Simulation summary

| crystal | case | functional | smallest Si-Cu spacing around the Si solute [angstrom] | smallest Si-Al spacing around the Si solute [angstrom] | Bader charge of the Si solute [e] | V_Vor(Si solute) [Å3] |
|---|---|---|---|---|---|---|
| Si on the Al sublattice at the Σ5 (310)[001] symmetric tilt GB of θ-phase CuAl2 | energetically preferred site, 0.91 nm² of boundary area per solute atom | DFT-r2SCAN | 2.45 | 2.54 | -1.40 | 14.9 |